First-principles data

crystal; space group; system; functional; remark; result
SiH3(NEt2) adsorbed on Si0.5Ge0.5(100)-(2×1), with one H on each dimer atom; -; coverage 0.82 per nm², intact; r2SCAN+rVV10; one random arrangement of the alloy; "deformation energy of the substrate 0.00 eV; ΔE_def of the adsorbate 0.05 eV; interaction energy (E_int) of the distorted fragments, adsorbate and surface -0.51 eV; non-local van der Waals contribution to the adsorption energy -0.35 eV"
polar orthorhombic (Pca21) ZrO2 with Ni on 6.25% of the cation sites and compensating vacancies on 3.12% of the O sites; -; stress-free, one quasi-random Zr30Ni2O62 cell, uniform polarization reversal through the tetragonal structure; HSE06 on r2SCAN+rVV10 geometries; not checked against measurements; ferroelectric switching barrier 20.3 meV per formula unit
Zr-doped monoclinic HfO2 (P21/c) with 50% of cation sites substituted; -; stress-free, one quasi-random Hf16Zr16O64 cell; GGA-PBEsol; not checked against measurements; E − E_Pca2_1 -56.5 meV per formula unit
loss of neutral CO from Fe(CO)4⁻ to form Fe(CO)3⁻ in the gas phase; -; -; ωB97M-V//ωB97X-D3(BJ); "not checked against measurements; unsure, as CCSD(T) disagrees; a ground state's spin is unsure"; reaction energy for dissociation at 0 K 1.84 eV
bare Ru(0001) surface; -; ordered monolayer of the phosphonic acid C4H11O3P (R-PO(OH)2 → RPO3* + H2, R = butyl), 4.54 molecules per nm², 2 per cell; BEEF-vdW on rev-vdW-DF2 geometries; not checked against measurements; "per-molecule reaction energy ΔE_r (from the uncoated surface and gaseous reactant, ΔE_r < 0 favorable) -1.56 eV; substrate work function before coating 5.23 eV"
the reactant complex of the gas-phase abstraction RhH(CO)4 + H → Rh(CO)4 + H2; -; doublet; ωB97X-D3(BJ); -; "entropy minus the summed entropies of the isolated reactants, all at 1 bar and 298 K -48.4 J/(mol K); Hirshfeld group charge Q of the atoms originating from the first reactant -0.01 e; total spin population on the atoms of the first reactant 0.01"
gas-phase dissociative electron attachment e⁻ + Ir(allyl) → Ir⁻ + allyl; -; -; B2GP-PLYP-D3(BJ)//ωB97X-D3(BJ); "not checked against measurements; includes a large, rough spin-orbit shift"; thermodynamic energy threshold E_thr at 0 K 1.86 eV
gaseous W(O)Me2; -; name: dimethyloxotungsten; PBE0-D3(BJ)//ωB97X-D3(BJ); "not checked against measurements; a ground state's spin is unsure"; "IE_v 8.36 eV; adiabatic ionization energy (AIE) 7.31 eV; electron affinity at the fixed neutral geometry 0.93 eV; EA_ad 0.97 eV"
P42/nmc-phase HfO2 whose cation sites are 6.25% La and whose O sites are 1.56% vacant, the vacancies compensating the dopant; -; clamped to the polar phase's (001) plane at -2% biaxial strain, in its own lowest orientation, one quasi-random Hf30La2O63 cell; r2SCAN+rVV10; the tetragonal cell is distorted, and is tetragonal only on average; "mean Z* of La 4.22 e; mean Z* of Hf 5.20 e; mean Z* of O -2.61 e"
InGaZnO4 (amorphous, low density, 5.24 g/cm³); -; "O atom (bonded to 1 In and 2 Ga; 3.34 Å from the defect) at interstitial H (charge +1; as a hydroxyl; nearest metals Ga at 2.5 Å, Ga at 2.6 Å, Zn at 2.6 Å, In at 2.7 Å and Ga at 2.9 Å)"; r²SCAN; "such values missed their lab check; a learned potential made the glass"; "¹⁷O quadrupolar coupling constant C_Q 4.51 MHz; asymmetry parameter η of the electric field gradient tensor 0.84"
bixbyite In2O3; Ia-3; N(O)-V(In) associate, charge +2, C1 symmetry, local vibrational mode: the 2nd highest of 3 found about its light atoms, an asymmetric O-N-O stretch; r²SCAN; the defect has a further local mode, which wasn't calculated; "fractional contribution of the defect's nitrogen atom to the kinetic energy of the mode 0.65; modal KE fraction (O neighbour, 1.27 Å from defect N) 0.27; modal KE fraction (O neighbour, 1.25 Å from defect N) 0.08; angle between ⟨110⟩ and the displacement of the defect N atom 10 deg"
alpha-quartz SiO2; P3221; C on Si's site, net spin 1 μB at charge +1 and 0 μB at charge 0; HISS; "from an extrapolated curve; such values missed their lab check"; E_rel (q = +1, from the q = 0 geometry) 2.75 eV
wurtzite-type GaN with lutetium substituted on 16.7% of the cation sites; -; stress-free, one quasi-random Ga40Lu8N48 cell; DFT-LDA; not checked against measurements; longitudinal bulk acoustic wave velocity along the c axis, open circuit 6.63 km s⁻¹
half-Heusler SnCuMg; -; -; LAK; not checked against measurements; ρ₀λ product (constant mean free path approximation) 10.7 ×10⁻¹⁶ Ω m²
freestanding (101)-oriented tetragonal HfO2 (P42/nmc) thin film with a thickness of 6 cation layers; -; indexed on a 3.6 × 3.6 × 5.2 Å cell, bare, doped with 1 Ta for Hf and 1 N for O per 45 Å² cell, dopants in the second cation layer; LDA on r2SCAN+rVV10 geometries; "not checked against measurements; includes the doped film's leaving its phase"; "solution energy (taking up monoclinic TaON and giving off monoclinic HfO2) 0.001 eV per Ta; doping-induced change in the vacuum level difference (dopant-side surface minus opposite surface) -2.35 eV"
NH2- and NH-covered beta-phase Si3N4(0001) (6.0 and 6.0 per nm², respectively); -; "surface N atom (bonded to H and Si, and to Ir of the adsorbate; accepting an H bond from N; 0.2 Å above the adsorbate-free surface's top heavy atom) beside the adsorbed product of the step N-H* + Ir(acac)3 → N-Ir(acac)2* + Hacac, coverage 0.67 per nm²"; r2SCAN+rVV10; the product may have lower forms; "r(N-H) 1.01 Å; r(N-Si) 1.70 Å; N–Ir bond length to the adsorbate 2.08 Å; hydrogen-bond distance to the H of the donor N–H group 2.26 Å"
wurtzite CdSe; -; P(Cd) center, with the pure elements as reservoirs; rev-vdW-DF2 with HSE06 band edges; not checked against measurements; "formation energy ΔE_f with the Fermi level at the center of the bandgap 2.28 eV; stable charge state q at midgap E_F 1 e"
hydroxylated α-Al2O3(0001), with 15.3 bridging OH per nm²; -; "band of the rock of SiH2 bonded to Cl and O (mixed with the twist of SiH2 bonded to Cl and O; one mode per cell) at the reacting site after the step O-H* + SiH2Cl2 → O-SiH2Cl* + HCl, 1.4 nm² cell"; rev-vdW-DF2; "not checked against measurements; the product may have lower forms"; surface-normal component of the infrared intensity per cell 3.7 km/mol
silicon-rich hydrogenated amorphous silicon nitride (SiN:H) with 13% H (modelled as Si52N56H16); -; reaction Si-N + NH3 → Si-NH2 + H-N of one molecule with one Si-N bond, at one 1.83 Å bond picked for a low product, with the attacked Si bonded to 3 N and 1 Si, and the leaving N to 3 Si at angles of 114° and 125° to the bond; r2SCAN on r2SCAN+rVV10 geometries; "the same calculation in r2SCAN+rVV10 missed its lab check on reaction energies; the glass is a bond-switching model"; energy of the product minus that of the free molecule plus the empty glass -0.54 eV
bond cleavage in gaseous PbH2⁻ yielding PbH⁻ and a neutral H atom; -; -; ωB97M-V//ωB97X-D3(BJ); not checked against measurements; reaction energy for dissociation at 0 K 2.37 eV
the reaction Ta(CH3C(CH2)CH3)(CH3)3Cl* → Ta(CH3)3Cl* + CH3C(CH2)CH3* on Al-terminated Al3Ta(110); -; -; optB88-vdW//rev-vdW-DF2; the same calculation in rev-vdW-DF2 missed its lab check; E_TS − E_IS, with the adsorbed reactant as initial state 0.29 eV
amorphous In-Ga-Zn oxide (In:Ga:Zn = 2:1:2); -; In atom (bonded to 6 O at 2.09 to 2.32 Å), defect-free, quenched sample 2; HSE06 on r2SCAN geometries; "such values missed their lab check, which had only other elements; a learned potential made the glass"; ¹¹⁵In NMR quadrupolar coupling parameter C_Q 183 MHz
Au; Fm-3m; Sb substituting for Au at an intrinsic stacking fault (ISF) on (111); PBEsol on rescaled r2SCAN geometries (VASP); not checked against measurements; ΔE_seg (site adjacent to the fault plane, nearest position, negative = segregation favored) -0.134 eV
Bi/θ-TaN(0001) (single adatom, clean Ta-terminated surface); -; -; transition-state theory on rev-vdW-DF2; the same calculation in r2SCAN+rVV10 missed its lab check on barriers; "adatom hop rate per path along the easy diffusion direction at 25 °C 35000 s⁻¹; adatom hop rate per path along the easy diffusion direction at 100 °C 1.2e+06 s⁻¹; adatom hop rate per path along the easy diffusion direction at 250 °C 6.8e+07 s⁻¹; adatom hop rate per path along the easy diffusion direction at 400 °C 6.4e+08 s⁻¹"
bare C54-phase TiSi2(001); -; "reaction MoO2Cl2 → MoO2Cl* + Cl* at a full inhibitor layer of butanethiol (bound by BuSH → C4H9S* + H*; 5.1 per nm²), less one molecule per cell,, 1.57 nm² cell"; rev-vdW-DF2//r2SCAN+rVV10; "not checked against measurements; from a constrained structure, not a true saddle; the slab has a lower form"; apparent barrier (transition state vs. separated reactants) -2.07 eV
fcc Cu(100) roughened by a two-layer-high mound of about one monolayer of its own atoms; -; 102 Å² surface cell; r²SCAN; not checked against measurements; "share of surface-reflected electrons that conserve k∥ 0.26; probability of electron reflection into another band 0.00"
decomposition of adsorbed Co(CH2CHCH2)(CO) to adsorbed Co(CO) and adsorbed CH2CHCH2 on Al/Co-terminated CoAl(110); -; -; rev-vdW-DF2; "this method missed its lab check; a structure isn't fully relaxed"; E_TS − E_IS, with the adsorbed reactant as initial state 0.85 eV
BN; F-43m; H(N) center, charge -2, H relaxed off the site, like an interstitial beside a vacancy, no free-carrier scattering, 1e20 defects/cm³, 300 K, relaxation-time approximation; PBEsol (partly with r2SCAN force constants) + T-matrix and Boltzmann transport; "the same calculation in r2SCAN missed its lab check on dopants that give free carriers; the defect's scattering is probably a little low; from a small supercell, whose images affect the defect strongly; rough, as a distortion around the defect is nearly unstable"; "phonon frequency at 50% thermal conductivity accumulation 6.4 THz; Λ_ph at 50% cumulative κ_ph 330 nm"
zinc substituting for germanium in a free-standing black-phosphorus-like puckered GeS monolayer; -; -; rev-vdW-DF2; "a lower bound, as the guest's own compounds aren't counted; not checked against measurements"; "defect formation energy in the neutral charge state, Ge-rich limit, hcp Zn reference -0.38 eV; defect formation energy in the neutral charge state, S-rich limit, hcp Zn reference -0.84 eV"
non-polar orthorhombic (Pbcn) Hf0.5Zr0.5O2 with Ce on 6.25% of the cation sites; -; clamped to the polar phase's (001) plane at 0% biaxial strain, in its own lowest orientation, one quasi-random Hf15Zr15Ce2O64 cell; r2SCAN+rVV10; -; "effective coordination number of O 2.9; d_mean(O), bond length 2.106 Å"
oxygen vacancy in amorphous In–Ga–Zn–O (In:Ga:Zn = 1:3:6); -; 154-atom sample no. 8; HISS + transition-state theory with r2SCAN prefactors; "a learned potential made the glass; not checked against measurements"; "Arrhenius E_a of defect diffusivity D, charge +2, 100–400 °C 1.15 eV; log₁₀(D₀ / cm² s⁻¹) for charge state +2, 100–400 °C -1.4"
gaseous Sn(NH2)3; -; name: triamidotin; ωB97M-V without VV10//ωB97X-D3(BJ); -; molecular dipole moment 2.19 D